Computed values

When NbRh in Pmma, No. 51 is calculated with r²SCAN, the ρ_calc is 10.34 g/cm^3, the E_compound − E_competing phases is 25 meV atom⁻¹, the cohesive energy per atom is 6.36 eV/atom and the density of states at the Fermi level is 0.90 per eV per atom.
We ran r2SCAN+U on Ba2CoMnO6 in C2/m, No. 12 and found that its ρ_calc is 6.27 g/cm^3 and its E_compound − E_competing phases is 41 meV atom⁻¹.
When CdPdF4 in I4/mcm, No. 140 is calculated with r²SCAN, the ρ_calc is 6.24 g/cm^3, the E_compound − E_competing phases is 25 meV atom⁻¹ and the cohesive energy per atom is 3.38 eV/atom.
When potassium metatitanate in Cmc21, No. 36 is calculated with GGA-PBE, the ρ_calc is 2.44 g/cm^3 and the cohesive energy per atom is 5.17 eV/atom. Experimentally, K2TiO3 (Cmcm) has a density of 3.1 g/cm³.
When Cs2PtP2 in Cmcm, No. 63 is calculated with GGA-PBE, the ρ_calc is 5.23 g/cm^3 and the cohesive energy per atom is 3.35 eV/atom.
We ran r²SCAN on hexagonal BiPO4 in P3121 and found that its ρ_calc is 5.51 g/cm^3, its E_compound − E_competing phases is 10 meV atom⁻¹ and its cohesive energy per atom is 4.92 eV/atom. In experiments on it, the density is 5.534 g/cm³ (ximengite, X-ray).
We ran r2SCAN+D4 on C2O2N2S2 in C2/c, No. 15 and found that its ρ_calc is 2.24 g/cm^3 and its E_compound − E_competing phases is 368 meV atom⁻¹.
When OsBe3B2 in Imm2 is calculated with r²SCAN, the ρ_calc is 8.48 g/cm^3 and the cohesive energy per atom is 5.52 eV/atom.